DFT results

Lu4O26S4Te4 [No. 2] was studied in r2SCAN meta-GGA, where its elastic constant (C44) equals 17.8 GPa, its elastic constant (C55) equals 24.7 GPa, its elastic constant (C66) equals 39.1 GPa, its elastic constant (C14) equals -4.2 GPa, its elastic constant (C15) equals -1.5 GPa and its elastic constant (C16) equals 14.1 GPa.
NiAuIn [Imma] was studied in r2SCAN meta-GGA, where its elastic constant (C11) equals 245 GPa, its elastic constant (C12) equals 85.4 GPa, its elastic constant (C13) equals 90.4 GPa, its elastic constant (C22) equals 137 GPa, its elastic constant (C23) equals 90.6 GPa and its elastic constant (C33) equals 141 GPa.